(HfO₂)₀.₈₆₄(Al₂O₃)₀.₁₀₈(Nb₂O₅)₀.₀₂₈ glass was studied in r²SCAN (remark: a learned potential made the glass), where its static dielectric constant equals 18.220.

(SiO₂)₀.₆₂(Al₂O₃)₀.₁₇(CaO)₀.₁₅₂(TiO₂)₀.₀₅₈ glass was studied in r²SCAN (remark: a learned potential made the glass), where its static dielectric constant equals 6.624.

Within r²SCAN, (SiO₂)₀.₇₈₈(Al₂O₃)₀.₂₁₂ glass (remark: a learned potential made the glass) is found to have a static dielectric constant of 4.575.

(SiO₂)₀.₄₄₃(Ta₂O₅)₀.₁₉₈(HfO₂)₀.₃₅₉ glass was studied in r²SCAN (remark: a learned potential made the glass), where its static dielectric constant equals 10.781.

Within r²SCAN, amorphous Zr45Hf37La18 oxynitride with 37% N (remark: a learned potential made the glass) is found to have a static dielectric constant of 26.517.

Within r²SCAN, (In₂O₃)₀.₂₃₆(SiO₂)₀.₄₀₅(SnO₂)₀.₂₄₃(Ga₂O₃)₀.₁₁₅ glass (remark: a learned potential made the glass) is found to have a static dielectric constant of 10.463.

amorphous Hf67Al33 oxide was studied in r²SCAN (remark: a learned potential made the glass), where its static dielectric constant equals 15.463.

Within r²SCAN, amorphous In52Sn34Al14 oxide (remark: a learned potential made the glass) is found to have a static dielectric constant of 14.116.

Within r²SCAN, (SnO₂)₀.₆₅(ZnO)₀.₂₂(WO₃)₀.₁₃ glass (remark: a learned potential made the glass) is found to have a static dielectric constant of 15.060.

(HfO₂)₀.₈₄₁(MgO)₀.₁₃₃(La₂O₃)₀.₀₂₆ glass was studied in r²SCAN (remark: a learned potential made the glass), where its static dielectric constant equals 18.899.

Within r²SCAN, (B₂O₃)₀.₄₄(Al₂O₃)₀.₂₆₆(P₂O₅)₀.₁₂₈(SiO₂)₀.₁₆₅ glass (remark: a learned potential made the glass) is found to have a static dielectric constant of 4.267.

amorphous Si54Al30Ca16 oxide was studied in r²SCAN (remark: a learned potential made the glass), where its static dielectric constant equals 6.499.

(HfO₂)₀.₆₁₅(TiO₂)₀.₂₄(ZrO₂)₀.₁₀₄(Al₂O₃)₀.₀₄₂ glass was studied in r²SCAN (remark: a learned potential made the glass), where its static dielectric constant equals 21.083.

Within r²SCAN, amorphous Y62Sc38 oxide (remark: a learned potential made the glass) is found to have a static dielectric constant of 18.528.

Within r²SCAN, Si₀.₈₄B₀.₁₆O₀.₂₃₁N₁.₁₂₆ glass (remark: a learned potential made the glass) is found to have a static dielectric constant of 7.419.

amorphous Si15Se85 was studied in r²SCAN (remark: a learned potential made the glass), where its static dielectric constant equals 6.861.

Within r²SCAN, (SiO₂)₀.₇₃₅(GeO₂)₀.₁₈₄(Al₂O₃)₀.₀₈₁ glass (remark: a learned potential made the glass) is found to have a static dielectric constant of 4.295.

amorphous Al50Ti32Ta18 oxide was studied in r²SCAN (remark: a learned potential made the glass), where its static dielectric constant equals 14.965.

Within r²SCAN, Si₀.₉₄Al₀.₀₆O₀.₂₀₇N₁.₁₇₅ glass (remark: a learned potential made the glass) is found to have a static dielectric constant of 7.612.

Ge₃₅Te₃₆Se₂₉ glass (at.%) was studied in r²SCAN (remark: a learned potential made the glass), where its static dielectric constant equals 15.181.

amorphous Al61P28Si11 oxide was studied in r²SCAN (remark: a learned potential made the glass), where its static dielectric constant equals 5.566.

amorphous Al59P23Si18 oxide was studied in r²SCAN (remark: a learned potential made the glass), where its static dielectric constant equals 6.083.

(TiO₂)₀.₆₃(HfO₂)₀.₂₇(MgO)₀.₁ glass was studied in r²SCAN (remark: a learned potential made the glass), where its static dielectric constant equals 24.574.

Within r²SCAN, Ge₂₁Si₁₈As₂₇Se₃₄ glass (at.%) (remark: a learned potential made the glass) is found to have a static dielectric constant of 14.721.